DFT results

formula & space group & case & method & remark & result \\
\hline
the reaction 2 RuH2(PF3)4(g) + 6 SiH3Cl(g) → Ru2Si3(s) + 8 PF3(g) + 3 SiCl2(g) + 11 H2(g) & - & - & RPBE//rev-vdW-DF2 & this method missed its lab check, putting depositions too far uphill & electronic reaction energy 4.19 eV; reaction free energy with each gas at 1 bar (200 °C) -5.78 eV; reaction free energy with each gas at 1 bar (300 °C) -7.64 eV; reaction free energy with each gas at 1 bar (400 °C) -9.50 eV \\
gaseous RuBr2(CO)4 & - & name: dibromotetracarbonylruthenium & binary-encounter-Bethe (BEB) theory on Hartree-Fock orbitals with an ωB97M-V threshold & not checked against measurements; Hartree-Fock's electronic state may differ from DFT's & electron-impact ionization rate coefficient (Maxwellian electrons, kT = 2 eV) 6.9e-16 m³/s; electron-impact ionization rate coefficient (Maxwellian electrons, kT = 3 eV) 5.1e-15 m³/s; electron-impact ionization rate coefficient (Maxwellian electrons, kT = 5 eV) 3e-14 m³/s; electron-impact ionization rate coefficient (Maxwellian electrons, kT = 10 eV) 1.5e-13 m³/s \\
Mo interstitial in a-SiOCN with 11% H & - & averaged over the lowest-energy site in each cell & r²SCAN & not checked against measurements; the glass is a bond-switching model & transition level above valence band (+2/+1) 0.98 eV; transition level above valence band (+1/0) 2.06 eV \\
pristine Ru(0001) & - & C atom (in C13H17HfO; bonded to H, 2 C and Hf; one of 6 alike) of reacted Hf(MeCp)2Me(OMe) (split into C13H17HfO (on Ru) and CH3 (on Ru)), adsorbed at a surface density of 0.63 × 10¹⁴ per cm² & RPBE ΔSCF on r²SCAN+rVV10 geometries & its lab check passed, but had no case like this; other products may be lower; a charge-transfer final state, so the main line may lie higher & core-level C 1s binding energy (from the Fermi level, calibrated to one measured line) 284.63 eV \\
monoanion [In(C2O4)2(H2O)2]⁻ in water solution & - & octahedral, singlet, ligand bound by 4 carboxyl O; ligand, in any protonation state: oxalate & ωB97M-V/SMD//B3LYP-D4 with 12 explicit outer waters & - & total intrinsic atomic orbital charge on the outer waters -0.11 e \\
(101)-oriented SiO2 in the alpha-cristobalite phase with 4.9 surface F atoms per nm² & - & etch step (*O)SiF3 + FNO(g) → *ONO + SiF4(g) (FNO breaking the last Si-O back bond; once the site has reacted with 2 HF), 1.63 nm² surface cell & HSE06-D3(BJ)//r²SCAN+rVV10 with a ωB97M-V cluster correction & r2SCAN+rVV10 missed its lab check on barriers; a lower path may exist & activation barrier (from the adsorbed state) 0.75 eV; transition-state energy (relative to the separated reactants) 0.33 eV; reverse barrier (from the adsorbed products) 0.50 eV \\
reduced-density amorphous InGaZnO4 (ρ = 4.75 g cm⁻³) & - & O atom (neighbours Ga at 1.86 Å (which has 4 O), Ga at 1.88 Å (3 O), In at 2.15 Å (5 O); 2.36 Å from the defect) at an O vacancy (charge +1; the missing O was bonded to 2 In and 1 Ga; nearest metals Ga at 1.7 Å, In at 2.3 Å, In at 2.3 Å, Ga at 3.3 Å and Zn at 3.3 Å) & HSE06 on r²SCAN geometries & a learned potential made the glass; this form is never the stable one in HSE06 & net s spin on the atom (in its PAW sphere) 0.015 electrons; net p spin on the atom (in its PAW sphere) 0.032 electrons \\
the gas-phase dissociation ZnCl(StBu)⁺ → ZnCl + StBu⁺ (rearranged) & - & - & ωB97M-V//ωB97X-D3(BJ) & not checked against measurements & dissociation energy at 0 K 0.89 eV \\
RhSi & Pnma & O interstitial migration, slowest axis ∥ [100] & r²SCAN+rVV10 + harmonic transition-state theory on rescaled r²SCAN geometries and vibrations & not checked against measurements; rough, as the barrier is comparable to kT & log10 of the diffusivity in m²/s (100 °C) -25.7; log10 of the diffusivity in m²/s (400 °C) -16.9; log10 of the diffusivity in m²/s (800 °C) -12.9; activation energy of diffusion (Arrhenius slope at 400 °C) 1.45 eV; log10 of the diffusion prefactor D0 in m²/s (400 °C) -6.0 \\
4H-SiC & - & vacancy on the C sublattice (V_{C}), 4H polytype, charge -1, spin 1/2, on the quasi-cubic site of C, about Cs symmetry, nucleus: Si with 3 C at 1.88 to 1.93 Å, with the most spin, mean of 2 alike & PBEsol on HSE06 geometries & - & net spin on the atom (in its Voronoi cell) 0.209 electrons \\
am-In2O3 & - & In atom (bonded to 5 O; to 6 O without the defect; 3.00 Å from the defect) at interstitial H (charge -1; as a hydroxyl; nearest metals In at 2.6 Å, In at 2.7 Å, In at 3.0 Å, In at 3.1 Å and In at 3.2 Å) & LAK on r²SCAN geometries & such values missed their lab check, which had only other elements; a learned potential made the glass; it may ionize in a larger cell; metals trap two of the electrons, and in HSE06 such forms are almost never as stable as charge +1; includes a lasting rearrangement of the glass; the sign means little, as η is near 1 & quadrupole coupling C_Q of ¹¹⁵In -263 MHz \\
H-loss channel forming TiH2⁻ in DEA to gaseous TiH3 & - & - & CCSD(T)//ωB97X-D3(BJ) & not checked against measurements; a ground state's spin is unsure & thermochemical threshold energy at 0 K 2.05 eV \\
gas-phase ligand exchange Mo(CH2CHCH2)Cp(CO)2 + Zn(C2H5)2 → Mo(C2H5)Cp(CO)2 + Zn(CH2CHCH2)(C2H5) & - & - & transition-state theory with Eckart tunneling on ωB97M-V//ωB97X-D3(BJ) & not checked against measurements & log10 of the rate constant in cm³ molecule⁻¹ s⁻¹ (100 °C, high-pressure limit) -32.9; log10 of the rate constant in cm³ molecule⁻¹ s⁻¹ (200 °C, high-pressure limit) -29.4; log10 of the rate constant in cm³ molecule⁻¹ s⁻¹ (300 °C, high-pressure limit) -27.1; log10 of the rate constant in cm³ molecule⁻¹ s⁻¹ (400 °C, high-pressure limit) -25.5 \\
amorphous HfO2 with a surface OH density of 6.7 nm⁻² & - & Cl atom (bonded to Hf of the surface) of reacted HCl (split into Cl (on Hf) and H (on O)), adsorbed at a surface density of 0.84 × 10¹⁴ per cm² & r²SCAN ΔSCF on r²SCAN+rVV10 geometries & its lab check passed, but had no case like this; one small patch, and a learned potential made the glass; other products may be lower & core-level Cl 2p3/2 binding energy (from the vacuum level of the adsorbate-free surface, calibrated to one measured line) 202.97 eV \\
wurtzite ZnO doped with 58.3% Mg on the cation sites & - & fully relaxed, single Mg28Zn20O48 SQS & r²SCAN+rVV10 & - & density 4.069 g/cm³; effective polar phonon frequency (perpendicular to c) 474 cm-1; effective polar phonon frequency (along c) 425 cm-1 \\
AlN & P6_3mc & C substituting for Al at an IDB*-type inversion domain boundary on (10-10), in the q = +1 charge state & HSE06 on r²SCAN geometries & not checked against measurements & segregation energy (on the site nearest the fault plane, negative if bound) -0.182 eV; segregation energy (on the lowest site near the fault, negative if bound) -0.188 eV \\
the reaction SiBr2CH3* → CH3* + SiBr2* on Si-terminated NbSi2(10-12) & - & - & harmonic transition-state theory on rev-vdW-DF2 & this method missed its lab check on barriers & log10 of the forward rate constant in s⁻¹ (200 °C) 1.7; log10 of the forward rate constant in s⁻¹ (300 °C) 3.5; log10 of the forward rate constant in s⁻¹ (400 °C) 4.8; log10 of the backward rate constant in s⁻¹ (300 °C, per site at unit coverages) 3.8 \\
gas-phase dissociation TiCl(NMe2) → TiCl + NMe2 & - & - & r²SCAN-D4//ωB97X-D3(BJ) & not checked against measurements & bond dissociation energy at 0 K 3.50 eV \\
isolated neutral He–Br atom pair & - & lowest state identified, atoms colliding head-on, vs. initial relative kinetic energy & scalar-relativistic ωB97M-V & not checked against measurements & distance of closest approach (at 1 eV) 1.817 Å; distance of closest approach (at 3 eV) 1.504 Å; distance of closest approach (at 10 eV) 1.153 Å; distance of closest approach (at 30 eV) 0.858 Å; distance of closest approach (at 100 eV) 0.608 Å; distance of closest approach (at 300 eV) 0.4059 Å \\
B-Ta2O5 & C2/c & interstitial Na & DD-RSH-CAM & this charge state isn't settled & distance from the Na atom to its nearest neighbour, O (charge +1) 2.05 Å; distance from the Na atom to its nearest neighbour, O (charge 0) 2.06 Å \\
SrTiO3 crystallized in a perovskite lattice & - & (111) layer lattice-matched to SrMoO3 by in-plane strain, space group No. 9, Cc & r²SCAN+rVV10 & not checked against measurements; functionals give different space groups & mean bond length of Sr 2.759 Å; shortest bond of Sr 2.627 Å; effective coordination number of Sr 11.5; largest displacement of Sr from its ideal site 0.10 Å; mean bond length of Ti 1.952 Å; shortest bond of Ti 1.884 Å \\
CH3_N defect in free-standing single-layer h-BN & - & - & rev-vdW-DF2 & one charge is never the lowest in HSE06 (negative U); the conduction band edge is a weakly bound state; such values missed their lab check & transition level below conduction band (+2/+1) 6.21 eV; transition level below conduction band (-1/-2) 0.05 eV \\
gas-phase dissociation SiH(OMe)2 → Si(OMe)2 + H & - & - & r²SCAN-D4//ωB97X-D3(BJ) & not checked against measurements & bond dissociation energy at 0 K 1.92 eV \\
the gas-phase reaction GaF3(NMe3) → GaF3 + NMe3 & - & - & ωB97M(2)//PBE0-D3(BJ) & this method missed its lab check & bond dissociation enthalpy at 298 K 184.5 kJ/mol \\
SiH2Cl2 + Al(CH3)3 → SiHCl2CH3 + AlH(CH3)2 (gas-phase ligand exchange) & - & - & ωB97M-V//ωB97X-D3(BJ) & - & Eckart tunneling factor at the highest transition state (100 °C) 1; Eckart tunneling factor at the highest transition state (200 °C) 1; Eckart tunneling factor at the highest transition state (300 °C) 1; Eckart tunneling factor at the highest transition state (400 °C) 1 \\
gas-phase dissociative ionization e⁻ + VO(OiPr)3 → V(OiPr)3⁺ + O + 2 e⁻ & - & - & r²SCAN-D4//ωB97X-D3(BJ) & not checked against measurements & thermochemical threshold energy at 0 K 12.70 eV \\
gaseous Sc(vinyl)Cl2 & - & name: dichloro(vinyl)scandium & ωB97M-V without VV10//ωB97X-D3(BJ) & - & dipole moment 3.27 D \\
HBr adsorbate on a fluorinated α-Al2O3(0001) slab, 15.3 bridging F atoms/nm² & - & not dissociated, surface concentration 0.73E14 cm-2 & ωB97M-V//r²SCAN+rVV10 & not checked against measurements & adsorption energy (negative if bound) -0.16 eV \\
atomic Co adsorbed on Co/Si-terminated CoSi2(110) & - & - & RPBE//rev-vdW-DF2 & the same calculation in rev-vdW-DF2 missed its lab check & formation energy (against Co(s)) -1.26 eV \\
the gas-phase reaction AsCl2(NH2) → AsCl2 + NH2 & - & - & a collision-limit estimate on ωB97M-V//PBE0-D3(BJ) & not checked against measurements & log10 of an upper bound on the high-pressure rate constant in s⁻¹ (200 °C) -14.0; log10 of an upper bound on the high-pressure rate constant in s⁻¹ (300 °C) -8.5; log10 of an upper bound on the high-pressure rate constant in s⁻¹ (400 °C) -4.6 \\
amorphous Si40C44H60 (SiC:H, [H] = 42 at.%) & - & reaction Si-CH3 + H2O → Si-OH + CH4 of one molecule with one Si-CH3 bond, for cleavage of one typical 1.88 Å bond between the attacked Si center with 1 H and 3 C ligands and a leaving C connected to 3 H and 1 Si at 109, 111 and 115 degrees to that bond & PBE0-D3(BJ) on r²SCAN+rVV10 geometries & the glass is a bond-switching model & calculated gap of the cell at Γ (before the molecule comes) 4.47 eV; calculated gap of the cell at Γ (with the molecule beside it, before it reacts) 4.45 eV; calculated gap of the cell at Γ (at the transition state) 4.40 eV; calculated gap of the cell at Γ (in the product) 4.44 eV \\
W5Si3 & I4/mcm & off-center substitutional N at the Si site, Si 4a site & RPBE & not checked against measurements & formation energy relative to that of N's most stable site (extreme W-rich limit, where a native defect costs no energy) 0.00 eV; formation energy relative to that of N's most stable site (extreme Si-rich limit, where a native defect costs no energy) 0.89 eV; formation energy relative to that of N's most stable site (chemical potentials midway between their two extremes) 0.19 eV \\